Calculated properties

crystal, system, theory, remark, result
a free-standing (110) film of 6 cation layers cut from rutile (P42/mnm) TiO2, "2×1 cell, bare, doped with 1 Y for Ti and 1 interstitial H per 38 Å² cell, dopants in the middle layers", r²SCAN+rVV10, not checked against measurements, solution energy (taking up bixbyite Y2O3 and H2O and giving off rutile TiO2) 0.763 eV per Y; abs. change in face-to-face E_vac offset (doped vs. undoped) 0.44 eV
a free-standing (111) film of 6 cation layers cut from polar orthorhombic (Pca21) HfO2, "polar axis c, 1×2 cell, with 2 × (OH⁻ added on the positive face and H⁺ added on the negative face), doped with 2 Y for Hf and 1 O vacancy per 90 Å² cell, dopants in the outermost cation layer at the polarization's positive face", PBEsol on r²SCAN+rVV10 geometries, not checked against measurements, solution energy relative to bixbyite Y2O3 and monoclinic HfO2 -1.067 eV per Y
"freestanding Hf0.5Zr0.5O2 membrane with (100) faces and 6 cation layers, derived from the polar oIII polymorph (Pca2_1)", "polar axis c, Hf and Zr in alternate planes, 1×2 cell, bare, doped with 1 Y for Hf and 1 interstitial H per 51 Å² cell, dopants in the middle layers", PBEsol on r²SCAN+rVV10 geometries, not checked against measurements; the doped film is only metastable, "solution energy, taking up bixbyite Y2O3 and H2O and giving off monoclinic HfO2 0.193 eV per Y"